Simulation summary

PET-OMat-S (machine-learned potential) predicts that CdZn₂STeSe (I2₁2₁2₁) has a bulk modulus B of 54 GPa. rVV10 gives Bi₂S₂Se (R3̄m) a bulk modulus B of 38 GPa. PBEsol predicts that ScAuZnIn (F-43m) has a bulk modulus B of 102 GPa. PBEsol gives MAX-phase Zr₂GaC a bulk modulus B of 138 GPa. r2SCAN predicts that the Sr-Zn-Bi compound Sr₆ZnBi₂ (P6̄2m) has a bulk modulus B of 25 GPa. PBEsol predicts that the Ti-Zn-Bi compound TiZnBi (I4/mmm) has a bulk modulus B of 75 GPa. PET-OMat-S (machine-learned potential) gives the Mn-Fe-Pd-Ni compound MnFe₅PdNi₃ (P4mm) a bulk modulus B of 100 GPa. MACE-MPA-0 (machine-learned potential) gives the Mn-Fe-Co-Al compound Mn₄Fe₃CoAl₄ (I4mm) a bulk modulus B of 132 GPa. PET-OMat-S (machine-learned potential) gives ordered Sc₂Te₀.₅Se₀.₅ (Cmcm) a bulk modulus B of 72 GPa. PBEsol gives potassium gold copper arsenide (K₄AuCuAs₂) (C2/m) a bulk modulus B of 24 GPa. r2SCAN gives the Na-Ni-In compound NaNi₂In₂ (P1̄) a bulk modulus B of 59 GPa. HSE06 gives the Ta-Cu compound Ta₄Cu₃ (P6/mmm) a bulk modulus B of 191 GPa. PET-OMat-S (machine-learned potential) predicts that the Ru-Co-Ni compound Ru₂Co₅Ni₃ (P3m1) has a bulk modulus B of 200 GPa. GFN1-xTB (tight binding) gives ordered Al₀.₅Ga₀.₅P₀.₅As₀.₅ (I4̄m2) a bulk modulus B of 80 GPa. PET-MAD-S 1.6 (machine-learned potential) predicts that palladium gallium fluoride (PdGaF₆) (P1̄) has a bulk modulus B of 42 GPa. MACE-MPA-0 (machine-learned potential) predicts that MgTaPt2 (P4/mmm) has a bulk modulus B of 152 GPa. PET-OMAD-S (machine-learned potential) predicts that RbKMg2Sb2 (P4mm) has a bulk modulus B of 22 GPa. PBEsol gives the Zr-Sn compound Zr₂Sn (I4/mmm) a bulk modulus B of 111 GPa. PBEsol gives calcium iridium phosphide (CaIrP) (I4₁md) a bulk modulus B of 124 GPa. PBEsol predicts that CrWCN (P3m1) has a bulk modulus B of 380 GPa. PBEsol gives niobium zirconium boride (Nb₂Zr₂B₃) (C2/m) a bulk modulus B of 169 GPa. MACE-MPA-0 (machine-learned potential) predicts that the Ti-Au compound TiAu₉ (C2/m) has a bulk modulus B of 133 GPa. rVV10 predicts that ordered Al₁.₅Ga₀.₅Te₅ (P1) (remark: doubtful: it relaxed to a cell whose proportions differ from the given one's by over 8%) has a bulk modulus B of 22 GPa. r2SCAN gives TaAuZn2 (Cmmm) a bulk modulus B of 153 GPa.